Simulation summary

(PCl4)(TeCl5) [P4/n, no. 85] was studied in an independent-particle absorption spectrum (r2SCAN+D4, shifted to HSE06's gap), where its photon energy at α = 1 × 10⁴ cm⁻¹ equals 2.39 eV, its independent-particle electronic dielectric constant equals 3.77, its Δn(ω→0) in the IPA equals 0.009, its static refractive index in the independent-particle approximation equals 1.94 and its theoretical absorption onset relative to the band gap equals 0.07 eV.